With PET-OMAD-S (machine-learned potential), we obtain for ScHfZrAl3 in Imm2 a volume per atom of 19 Å^3/atom.
Calculations on a Cl dopant on a S site (Cl(S)) (site 3 of 7) in W3TaS7Te in P1 (site fraction 1/14) with rVV10 yield a substitution energy of -0.2 eV.
With PBEsol, we obtain for a (100) slab of InPd2Ti2 (film thickness ~11 Å, plane indexed on the ordered lattice, Pt replacing the outermost Pd atoms) a spin polarization ratio near the Fermi energy of 12.01 % and a largest atomic spin magnetic moment of 0.485 μ_B.
With vdW-DF2, we obtain for a (100) film of SrPd2InSn (about 9 Å thick (on the ordered crystal's own axes), with Ge for the outermost Sn) a density of states within about 0.2 eV of the Fermi energy of 0.634 states/eV per atom.
Calculations on neutral antisite Ta on the Mo sublattice (Ta(Mo)) (site 2 of 2) in ordered Ta0.5Nb0.5MoS4 in Pmm2 (24-atom supercell, referenced to the pure elements) with HSE06+D3(BJ) (remark: doubtful: it includes the strain energy of another functional's geometry) yield an E_f of -1.1 eV.
Calculations on LaNiAu2 in Cmcm with r2SCAN+rVV10 yield a formation energy of -0.6 eV/atom.
With SCAN+rVV10, we obtain for alpha-Bi2Se3 a calculated maximum gap around the Fermi energy of 0.443 eV and a calculated energy of the lowest unoccupied state relative to the highest occupied state of 0.443 eV. As measured, it has a band gap of 0.27 eV (tetradymite, 298 K).
Calculations on a (110) slab of Ba4TeI4 in C2/m (film 9.2 angstroms in thickness) with BLYP yield an ionisation energy of 1.5 eV.
With PET-OMat-S+D3(BJ) (machine-learned potential), we obtain for a Sb dopant on a Zn site (Sb(Zn)) (site 5 of 5) in ordered Mg0.375Zn0.625S0.625Te0.375 in P3m1 (site fraction 1/15) a substitution energy of 1.9 eV.
With BEEF-vdW, we obtain for a neutral Ag vacancy (V(Ag)) (next to 11 Ag and 1 Ir) in Ag8Ir in I4/mmm (cell size N_atoms = 27) a density of states within about 0.4 eV of the Fermi energy of 0.483 states/eV per atom.
Calculations on a (100) slab of Au2SrSiSe4 in I222 (film 9.8 angstroms in thickness) with HSE06 yield an electron affinity χ of 3.1 eV.
Calculations on a (11-20) slab of HfSc2Mg in R-3m (film 11.1 angstroms in thickness) with r²SCAN yield a surface energy per unit area of 1.4 J m-2.
Calculations on MnCa2Br6 in P-31m with rVV10 yield a largest atomic spin magnetic moment of 4.527 μ_B.
Calculations on neutral antisite Rh on the Cu sublattice (Rh(Cu)) in Ga2CuRh2MnTi2 in P-4m2 (32-atom supercell, referenced to the pure elements) with HSE06 (remark: doubtful: it includes the strain energy of another functional's geometry) yield an E_f of -1.7 eV.
Calculations on a (010) slab of IrYSi in Pnma (film 6.3 angstroms in thickness) with HSEsol yield a workfunction of 4.1 eV.
Calculations on a neutral Ga vacancy (next to 2 Ca, 8 Ga and 2 Ni) in CaNiGa4 in Pmma (24-atom cell, from the pure elements) with r²SCAN (remark: doubtful: it includes the strain energy of another functional's geometry) yield an E_f of 0.1 eV.
With MS0, we obtain for a Ta dopant on a vanadium site (Ta(V)) in V3Te in Pm-3n (site fraction 1/24) a density of states within about 0.4 eV of the Fermi energy of 0.611 states/eV per atom.
With r2SCAN+rVV10+SOC, we obtain for a neutral La-on-Au antisite (site 1 of 3) in La2Au4GaSi3 in P-4m2 (30-atom cell) a density of states within about 0.4 eV of the Fermi energy of 0.346 states/eV per atom.
Calculations on a (0001) slab of SnTe2 in P-3m1 (film 11.4 angstroms in thickness) with HSE06 yield a calculated Eg of 0.0 eV.
With HSEsol, we obtain for TiScLa2O6 in P21/c a net magnetization of 0.1 μ_B/atom.
With r²SCAN, we obtain for a neutral Ca vacancy (16-fold site) in Ca3Ag2Al7 in R-3m (48-atom cell) a density of states within about 0.4 eV of the Fermi energy of 0.376 states/eV per atom.
With LMBJ, we obtain for a Sb dopant on a W site (Sb(W)) in WCaO4 in C2/c (site fraction 1/4) a total magnetization of the cell of 1 μ_B and a largest atomic spin magnetic moment of 0.386 μ_B.
With HISS+SOC, we obtain for the (010) surface of Bi2InS4I in C2/m (3.9 Å film) a calculated Eg of 2.8 eV.
With PET-MAD-S 1.6 (machine-learned potential), we obtain for neutral antisite C on the N sublattice (C(N)) (next to 5 Nb and 1 Ta) in Nb4Ta2CN5 in C2/m (36-atom supercell, referenced to the pure elements) an E_f of 1.3 eV.